r²SCAN predicts that a neutral P-on-Bi antisite in Ti2PBi (P63/mmc) (32-atom cell) has a mean outward shift of the defect site's first shell of neighbours of -0.227 Å and a largest shift of a host atom of 0.227 Å.

PET-OMAD-S+D3(BJ) (machine-learned potential) gives Ga2Te4Se (C2/m) (remark: doubtful: the cell and its end members may not have kept one structure) an energy of mixing from Ga2Se5 and Ga2Te5 in the C2/m structure of 54.45 meV/atom.